Crystal	Case	Method	Remark	Final-state energy with products adsorbed, relative to reactants at infinite separation [eV]	Reaction energy including product desorption, relative to the separated reactants [eV]
amino-functionalized HfO2(001) (monoclinic phase, μ-NH2 coverage 3.8/nm², μ-OH coverage 3.8/nm²)	reaction [C6H6N]* + MoO2Cl2 → Cl* + [C6H6N]MoO2Cl at a full inhibitor layer of aniline (bound by aniline + NH2* → C6H6N* + NH3; 3.8 per nm²), surface cell area 1.06 nm²	HSE06-D3(BJ)//r²SCAN+rVV10	not checked against measurements; the slab has a lower form	-0.44	0.74